DFT results

rhombohedral InAlO₃ (#155) (+1% biaxial strain in the (0001) plane, other dimensions held) was studied in r2SCAN, where its mean electron mass equals 0.28 electron masses.
Sc2AlN3 (Immm) (+1% biaxial strain in the (001) plane, other dimensions held) was studied in PBE (remark: doubtful), where its mean electron mass equals 0.32 electron masses.
Within r2SCAN, orthorhombic ZnSiN₂ (#33) (at 15 GPa) is found to have a mean electron mass of 0.37 electron masses.
Within WC, orthorhombic LaAlZrO₅ (#38) (at 6 GPa) is found to have a mean electron mass of 0.61 electron masses.
Within PBE+D3(BJ)-ATM, rutile GeO₂ (#136) (+0.5% biaxial strain in the (001) plane) is found to have a mean electron mass of 0.22 electron masses.
Within LDA, rhombohedral GeSc₂TiO₆ (#146) (+2% biaxial strain in the (0001) plane) (remark: doubtful) is found to have a mean electron mass of 2.50 electron masses.
La3Y3TaNbO14 (P1) was studied in PBE (remark: doubtful), where its mean electron mass equals 1.71 electron masses.
Within r2SCAN, a 2D form of WMoS₂Te₂ (+2.4% biaxial strain in its plane) is found to have a mean electron mass of 0.39 electron masses.
Li4PbSe2I2 (P4/mmm) was studied in PBE+D3, where its mean electron mass equals 0.25 electron masses.
monoclinic TaNbO₅ (#10) (-0.5% biaxial strain in the (100) plane) was studied in r2SCAN (remark: doubtful), where its mean electron mass equals 0.73 electron masses.
Within r2SCAN, trigonal Mo₂Se₃Te (#156) (+1% biaxial strain in the (0001) plane) (remark: doubtful) is found to have a mean electron mass of 0.74 electron masses.
rhombohedral La₄HfTi₃O₁₄ (#166) (-2.4% biaxial strain in the (0001) plane) was studied in PBE (remark: doubtful), where its mean electron mass equals 1.23 electron masses.
trigonal InGa₃P₄ (#156) was studied in PBEsol, where its mean electron mass equals 0.18 electron masses.
Within PBEsol, monoclinic Bi₄O₃S₃ (#10) is found to have a mean electron mass of 0.24 electron masses.
tetragonal SnMgS₂ (#107) was studied in PBE+D3(BJ), where its mean electron mass equals 0.63 electron masses.
Within BLYP, triclinic SnSiGe₂O₈ (#2) (+0.5% biaxial strain in the (001) plane) is found to have a mean electron mass of 0.22 electron masses.
Within rev-vdW-DF2, trigonal KNaCl₂ (#164) is found to have a mean electron mass of 0.42 electron masses.
Within PBEsol+U, rhombohedral In₆WO₁₂ (#148) is found to have a mean electron mass of 0.24 electron masses.
CsYCdSe3 (Cmcm) (+2.4% shear strain between [010] and [001]) was studied in PBEsol, where its mean electron mass equals 0.24 electron masses.
trigonal Mg₃PSb (#156) was studied in GLLB-SC, where its mean electron mass equals 0.33 electron masses.
Within PBEsol, Ba2ZrTiO6 (Fm-3m) is found to have a mean electron mass of 0.59 electron masses.
trigonal Zn₅HgTe₆ (#156) was studied in LDA, where its mean electron mass equals 0.06 electron masses.
orthorhombic Na₅LiS₆ (#38) (-0.75% biaxial strain in the (001) plane) was studied in PBE, where its mean electron mass equals 0.36 electron masses.
trigonal HfGe₂SiO₈ (#143) was studied in PBEsol, where its mean electron mass equals 0.68 electron masses.